Calculated properties

According to r²SCAN+rVV10//rev-vdW-DF2, the reaction Hf(MeCp)2(NH)* → Hf(MeCp)2N* + H* on Hf/N-terminated HfN(100) (remark: this method puts whole depositions too far uphill; an adsorbate's ring lies on the surface, and has nearly left its metal) has an energy change of the surface reaction, each species adsorbed on its own of 0.03 eV.
At the transition-state theory with Eckart tunneling on CCSD(T)//ωB97X-D3(BJ) level, the gas-phase abstraction Al(CH3)3 + NH2 → Al(CH2)(CH3)2 + NH3 (remark: this method's rates of abstraction were about tenfold off measurements; overstated, as the saddle lies below the reactants) shows a log10 of the high-pressure-limit rate constant (cm³ molecule⁻¹ s⁻¹) at 100 °C of -10.1, a log10 of the high-pressure-limit rate constant (cm³ molecule⁻¹ s⁻¹) at 200 °C of -10.6, a log10 of the high-pressure-limit rate constant (cm³ molecule⁻¹ s⁻¹) at 300 °C of -11.0 and a log10 of the high-pressure-limit rate constant (cm³ molecule⁻¹ s⁻¹) at 400 °C of -11.2.
According to HSE06-D3(BJ)//r²SCAN+rVV10 with a CCSD(T) cluster correction, the reaction O-SiHMe2* + NH3 → O-SiMe2(NH2)* + H2 (co-reactant's ligand exchange; following O-H* + SiH2Me2 → O-SiHMe2* + H2; the grafted Si is bonded to one O of the surface) on α-cristobalite SiO2(101) with 4.9 single silanols per nm² (1.63 nm² cell) (remark: not checked against measurements) has an E$_{ads}$ before reaction (negative = bound) of -0.66 eV, a reaction energy from separated reactants to separated products of -0.85 eV, a ΔE (separated reactants → adsorbed products, before desorption) of -0.92 eV and a ΔE$_{des}$ (gaseous product) of 0.07 eV.
According to r²SCAN+rVV10 on rescaled rev-vdW-DF2 geometries, outward oxygen transport at the (111)-oriented rhodium surface (8 O* per cell, areal density 14.2 nm⁻², weakest-binding O emerging from its minimum-energy site ≤ 2.15 Å deep to its minimum-energy surface site, other O* staying adsorbed) (remark: not checked against measurements; the slab may have a lower magnetic state; the saddle leads to a state with a displaced host atom) has an overall energy barrier without zero-point correction of 1.33 eV.
According to DFT-HSE06, an Au atom occupying an Al lattice site in alpha-aluminum(III) oxide (charge +1, spin 1/2, about C1 symmetry, nucleus: O with 3 Al at 1.84 to 2.00 Å and 1 Au at 2.16 Å, 2.16 Å from the atom with the most spin) has an oxygen-17 hyperfine interaction tensor eigenvalue closest to zero of -35.1 MHz, an intermediate-magnitude principal value of the ¹⁷O hyperfine tensor of -35.3 MHz, a largest-magnitude principal value of the ¹⁷O hyperfine tensor of -155 MHz and a core-polarization contribution to the ¹⁷O isotropic hyperfine coupling constant of 33.3 MHz.
At the ωB97M-V/SMD//B3LYP-D4 level, the aqueous cleavage of the Si-O bond of Si(OH)3-OC2H5 (a cluster model of deposited SiO2) by water (helped by H3PO4) (3 further explicit waters, etchant at 1 mol/L, associative path) (remark: this method missed its lab check) shows a Gibbs free energy of the reactant complex relative to the separated reactants at 25 °C of 25.2 kJ/mol, a ΔG of the first intermediate (adduct) vs. separated reactants at 25 °C of 65.7 kJ/mol, a relative Gibbs energy of TS2 (hydrogen transfer, 25 °C, separated reactants as zero) of 66.3 kJ/mol, a G(INT2, adduct) − G(separated reactants) at 25 °C of 64.2 kJ/mol and a G(product complex) − G(separated reactants) at 25 °C of 10.2 kJ/mol.
At the CCSD(T) with measured sublimation enthalpies level, the reaction Ru(PhEt)(chd)(g) + 28 H2O(g) → Ru(s) + 14 CO2(g) + 37 H2(g) (PhEt: ethylbenzene, chd: 1,3-cyclohexadiene) shows a ΔH$_{rxn}$(298 K) of 11.97 eV.
According to rev-vdW-DF2, the reaction Ni(tmeda)* → Ni(CH3N(CH2)CH2CH2N(CH3)CH3)* + H* on Al-terminated NiAl(100) (tmeda: tetramethylethylenediamine) (remark: this method missed its lab check; the barrier may be too low, as DFT didn't follow the whole path) has an activation energy from the adsorbed reactant of 1.21 eV.
At the RPBE//r²SCAN+rVV10 level, the reaction O-H* + ZnEt2 → O-ZnEt* + C2H6 (first ligand exchange) on 4H-SiC(0001):OH, one OH group per outermost Si (in-plane supercell area of 0.98 nm²) (remark: r2SCAN+rVV10 missed its lab check on barriers; on the hexagonally stacked one of this polytype's two terraces) shows a transition-state energy above the adsorbed reactants of 0.96 eV, a transition-state energy relative to the separated reactants of 1.32 eV, an activation barrier for the reverse reaction, starting from the adsorbed products of 2.13 eV and an overall activation energy (maximum energy increase from any state to any later state, including desorption) of 1.32 eV.
At the rev-vdW-DF2//r²SCAN+rVV10 level, the reaction H2(g) + Cl* → H* + HCl(g) (exchange with a surface group; the molecule's H atom bonds to the surface group's Cl atom, and the rest of the molecule stays on the surface) at a surface Ga atom on otherwise clean GaSb(110) surface (neighbouring Sb atom carrying H, lateral cell area 1.58 nm²) (remark: not checked against measurements) shows a transition-state energy relative to the adsorbed state of 0.94 eV, a transition-state energy relative to the separated reactants of 0.87 eV, an E$_a$,rev (from adsorbed products) of 0.17 eV and an overall activation energy, largest rise from any state to a later one, with desorption included of 1.21 eV.
According to DD-PBE0 on HSE06 geometries, a Hg atom occupying a Si lattice site in zinc blende Si$_{0.5}$Ge$_{0.5}$ (ordered alloy, q = +1, S = 3/2, near-T$_d$) (remark: the ground state is unsure; probably depends on the cell's size; sensitive to the k-mesh) has a total germanium spin population of 1.73 electrons, a total mercury spin population of 0.29 electrons and a total silicon spin population of 0.99 electrons.
At the r²SCAN with half a core hole level, an O atom (of a hydroxyl; neighbours In at 2.11 Å (which has 6 O), In at 2.20 Å (6 O), In at 2.33 Å (6 O); H at 0.974 Å; 0.97 Å from the defect) at interstitial H (charge +1; as a hydroxyl; nearest metals In at 2.5 Å, In at 2.6 Å, In at 2.6 Å, In at 3.0 Å and In at 3.4 Å) in amorphous form of In$_2$O$_3$ (spectral broadening 1 eV, measured ZnO peak used as the energy calibration standard) (remark: such values missed their lab check; a learned potential made the glass) shows an O K-edge onset energy (σ = 0.25 Mb) of 534.17 eV, an O K-edge XAS centroid (528–548 eV) of 539.94 eV, an O K-edge XANES peak energy (peak 1 of 2) of 537.1 eV and an O K-edge XAS peak position (peak 2 of 2) of 541.8 eV.